When O3-type NaCoO2 is calculated with GGA-PBEsol, the volume is 9.3 Å³ per atom.

When monoclinic ordered Sn0.25Si0.75O2 (space group C2/m) is calculated with MACE-MPA-0 (machine-learned potential), the volume is 9.1 Å³ per atom.

When trigonal ordered Ge0.625Si0.375 (space group P3m1) (+1.2% uniaxial strain along [1-100]) is calculated with Tersoff (force field), the volume is 21.7 Å³ per atom.

We ran PET-OMat-S (machine-learned potential) on monoclinic ordered Zr0.25Ti0.75Si (space group Pm) (at 2 GPa) and found that its volume is 15.5 Å³ per atom.